When a (102) slab of cesium gold hydride Cs2AuH2 (space group No. 11) is calculated with r2SCAN+rVV10, the E_surf is 0.23 J/m^2.
We ran r²SCAN on a (101) slab of strontium cyanamide (SrCN2) (space group No. 140) and found that its E_surf is 0.75 J/m^2.
When a (30-31) slab of intermetallic CaNi4Ga6 (space group No. 187) (spin-paired calculation) is calculated with r²SCAN, the E_surf is 1.28 J/m^2.
When the (11-20) surface of LiBa2Ag16 (space group R3m) is calculated with r²SCAN, the E_surf is 0.79 J/m^2.
We ran r²SCAN on a (100) slab of scandium gallium oxide ScGa3O6 (space group No. 2) and found that its E_surf is 0.63 J/m^2.
When a (102) slab of Os2Te3Se (space group No. 4) is calculated with r2SCAN+rVV10, the E_surf is 1.31 J/m^2.
We ran r²SCAN on a (001) slab of actinium tantalum oxide AcTa3O9 (space group No. 62) and found that its E_surf is 1.01 J/m^2.
When a (001) slab of calcium zirconium oxide Ca2ZrO2 (space group No. 129) is calculated with r²SCAN, the E_surf is 0.61 J/m^2.